Formula	Case	Method	Remark	Result
bare Cu2O (111) substrate	Mo atom (bonded to 6 C, and to 2 Cu of the surface) of intact adsorbed Mo(CO)6, surface coverage 0.81 nm⁻²	HSE06 ΔSCF on r²SCAN+rVV10 geometries	its lab check passed, but had no case like this; another termination may be more stable; the surface is metastable, as it has a lower form; partly dissociated, with a bond stretched by over 18%; includes a rearrangement of the slab; its calibration, in a metal, may not carry over; a bond of the surface opens; less sure, as electrons probably drifted into a level that the hole pulls down; less sure for a transition metal in a compound	Mo 3d5/2 binding energy (referenced to the vacuum level of the adsorbate-free surface, calibrated to one measured line) 234.12 eV
bare Al(111) surface	Mo atom (in C6MoO5; bonded to 6 C) of reacted Mo(CO)6 (split into C6MoO5 (on Al) and O (on Al)), surface coverage 0.91 nm⁻²	r²SCAN ΔSCF on r²SCAN+rVV10 geometries	its lab check passed, but had no case like this; its calibration, in a metal, may not carry over; other products may be lower; less sure for a transition metal in a compound	Mo 3d5/2 BE (vs. E_F, one-point calibration to experiment) 227.98 eV
bare Rh(111)	Mo atom (in Cl2MoO; bonded to O and 2 Cl, and to 2 Rh of the surface) of reacted MoOCl4 (split into Cl2MoO (on Rh) and 2 × Cl (on Rh)), coverage 1.01 per nm²	PBEsol ΔSCF on r²SCAN+rVV10 geometries	its lab check passed, but had no case like this; its calibration, in a metal, may not carry over; other products may be lower; less sure for a transition metal in a compound	Mo 3d5/2 BE (vs. E_F, one-point calibration to experiment) 229.17 eV
bare Mo(110) surface	surface Mo atom (bonded to 10 Mo, and to Cl of the adsorbate; level with the adsorbate-free surface's top heavy atom; one of 6 alike) beside reacted WOCl4 (split into Cl3OW (on Mo) and Cl (on Mo)), surface coverage 0.89 nm⁻²	r²SCAN ΔSCF on r²SCAN+rVV10 geometries	its lab check passed, but had no case like this; other products may be lower	Mo 3d5/2 BE (vs. E_F, one-point calibration to experiment) 227.73 eV; Mo 3d5/2 relative binding energy (substrate line set to zero) -0.17 eV; Mo 3d5/2 initial-state shift vs. the substrate line -0.02 eV; ΔBE_final(Mo 3d5/2) vs. substrate peak -0.15 eV
bare Ta(110)	Mo atom (bonded to 5 Cl, and to 4 Ta of the surface) of intact adsorbed MoCl5, coverage 0.81 per nm²	RPBE ΔSCF on r²SCAN+rVV10 geometries	its lab check passed, but had no case like this; its calibration, in a metal, may not carry over; at best metastable, as a reacted form is lower; less sure for a transition metal in a compound	Mo 3d5/2 BE (vs. E_F, one-point calibration to experiment) 227.65 eV
amorphous Al2O3 film with Mo(110) top and bottom electrodes and 6.2 × 10¹⁴ cm⁻² of extra oxygen	Mo atom (bonded to 1 O at 2.13 Å, 1 B at 2.17 Å and 8 Mo at 2.46 to 3.01 Å; bonded to the added B; 0.3 Å into the electrode from the electrode's outer plane) at interstitial B (1.2 Å outside the electrode's outer plane) in a stack	PBEsol ΔSCF on r²SCAN geometries	atoms' shifts narrowly missed their lab check; one small model of the interface; the stack has a lower, rebuilt form; includes a wider rearrangement of the stack; atoms move off their sites	Fermi-level-referenced Mo 3d5/2 binding energy (calibrated with one measured line) 227.78 eV; Mo 3d BE shift vs. the mean BE inside the defect-free electrode -0.35 eV; Mo 3d core-level shift in the initial-state approximation, relative to the average for atoms inside the electrode in the absence of the defect -0.27 eV; ΔE_B(Mo 3d), final-state component, with zero at the mean line inside the electrode of the defect-free stack -0.08 eV
bare Nb(110) surface	Mo atom (in Cl4Mo; bonded to 4 Cl, and to 4 Nb of the surface) of the adsorbed product of the step MoCl5 → MoCl4* + Cl*, surface coverage 0.81 nm⁻²	PBEsol ΔSCF on r²SCAN+rVV10 geometries	its lab check passed, but had no case like this; its calibration, in a metal, may not carry over; the product may have lower forms; less sure for a transition metal in a compound	Mo 3d5/2 BE (vs. E_F, one-point calibration to experiment) 227.45 eV
pristine Si0.5Ge0.5(100) with buckled dimers in a p(2×2) arrangement	Mo atom (in C5MoO5; bonded to 5 C, and to Si and Ge of the surface) of reacted Mo(CO)6 (split into C5MoO5 (on Ge and Si) and CO (on Si)), surface coverage 0.82 nm⁻²	HSE06 ΔSCF on r²SCAN+rVV10 geometries	its lab check passed, but had no case like this; one random arrangement of the alloy; its calibration, in a metal, may not carry over; other products may be lower; less sure for a transition metal in a compound	Mo 3d5/2 binding energy (referenced to the vacuum level of the adsorbate-free surface, calibrated to one measured line) 233.31 eV
bare Ti(0001)	Mo atom (in Cl4Mo; bonded to 4 Cl, and to 3 Ti of the surface) of the adsorbed product of the step MoCl5 → MoCl4* + Cl*, coverage 0.84 per nm²	PBEsol ΔSCF on r²SCAN+rVV10 geometries	its lab check passed, but had no case like this; its calibration, in a metal, may not carry over; the product may have lower forms; less sure for a transition metal in a compound	Mo 3d5/2 BE (vs. E_F, one-point calibration to experiment) 227.38 eV
bare Cu(100) surface	Mo atom (bonded to 6 C) of intact adsorbed Mo(CO)6, surface coverage 0.99 nm⁻²	PBEsol ΔSCF on r²SCAN+rVV10 geometries	its lab check passed, but had no case like this; its calibration, in a metal, may not carry over; at best metastable, as a reacted form is lower; less sure for a transition metal in a compound	Mo 3d5/2 BE (vs. E_F, one-point calibration to experiment) 228.39 eV
Si(100)-(2×1), with one H on each dimer atom	Mo atom (in Cl4HMo; bonded to H and 4 Cl) of reacted MoOCl4 (split into Cl4Mo (on H) and O (on Si)), coverage 0.85 per nm²	HSE06 ΔSCF on r²SCAN+rVV10 geometries	its lab check passed, but had no case like this; its calibration, in a metal, may not carry over; other products may be lower; less sure, as electrons probably drifted into a level that the hole pulls down; about the mean of a spin-split line; less sure for a transition metal in a compound	Mo 3d5/2 binding energy (referenced to the vacuum level of the adsorbate-free surface, calibrated to one measured line) 235.91 eV
sandwich of m-phase HfO2(010) between molybdenum (110) slabs (oxygen content raised by 5.6 atoms per nm²)	Mo atom (bonded to 1 O at 2.03 Å, 8 Mo at 2.51 to 3.23 Å and 1 Y at 3.56 Å; bonded to the added Y; in the electrode's outer plane) at Y on Hf's site (3.0 Å into the monoclinic HfO2(010) from the electrode's outer plane) in a stack	r²SCAN ΔSCF	atoms' shifts narrowly missed their lab check; one small model of the interface; atoms move off their sites	Fermi-level-referenced Mo 3d5/2 binding energy (calibrated with one measured line) 227.89 eV; Mo 3d BE shift vs. the mean BE inside the defect-free electrode -0.24 eV
GaN(10-10), with one F on each top Ga and one H on each top N	Mo atom (in Cl2MoO2; bonded to 2 O and 2 Cl, and to 2 F of the surface) of reacted MoO2Cl2 (turned into Cl2FMoO2 (with F from the slab, on F and Ga)), surface coverage 1.01 nm⁻²	HSE06 ΔSCF on r²SCAN+rVV10 geometries	its lab check passed, but had no case like this; its calibration, in a metal, may not carry over; other products may be lower; less sure, as electrons probably drifted into a level that the hole pulls down; functionals disagree widely; less sure for a transition metal in a compound	Mo 3d5/2 binding energy (referenced to the vacuum level of the adsorbate-free surface, calibrated to one measured line) 239.88 eV